| Formula | System | Method | Remark | EB(P 2p) − EB(P 2p, perfect crystal) [eV] |
|---|---|---|---|---|
| zinc-blende InP | As_In, charge +2, atom: P with 1 As at 2.37 Å and 3 In at 2.65 Å, 2.4 Å from the defect | PBEsol ΔSCF on r2SCAN geometries | such values missed their lab check, which had only other elements; one k-point can split like atoms by about 0.3 eV; less sure, as charge may have moved towards the hole | 1.10 |